Calculations on the gas-phase reaction Si(allyl)F3 → SiF3 + allyl with PBE0-D3(BJ) yield a shortest Si-C bond length to the leaving ligand in the reactant of 1.841 Å, a r$_{max}$(Si–C), leaving ligand, reactant of 3.729 Å, a cumulative Wiberg-Mayer bond order of the leaving ligand to the remaining fragment of 0.85, a relaxed force constant of the dissociating bond of 312 N/m, a Q$_{Bader}$(L), L = leaving ligand, reactant geometry of -0.66 e and a vertical electronic dissociation energy (unrelaxed fragments) of 413 kJ mol⁻¹.